Simulation summary

Crystal  Symmetry  Case  Method  Electronic DOS in a window of about ±0.2 eV centered on the Fermi energy [states/eV per atom]
antimony(III) sulfide (Sb₂S₃)  Immm, #71  -  r²SCAN  0.533
TaNbN₂  Pmm2, #25  at a pressure of 6 GPa  GGA-PBE  0.065